With r2SCAN+rVV10, we obtain for GeTaTe₆ in C2/m, #12 a N(EF) with SOC of 0.40 per eV per atom.
Calculations on Ba3CoRu2O9 in Cmcm with r2SCAN+U shifted to the HSE06 gap yield a calculated onset energy in excess of the band gap Eg of 0.14 eV, a direct-transition absorption onset at α = 10 × 10⁴ cm⁻¹ of 2.53 eV, a 589 nm absorption coefficient due to k-conserving transitions of 0.00 per μm and an ideal solar cell efficiency for a 0.5 μm thick absorber with direct absorption only of 14.1 %.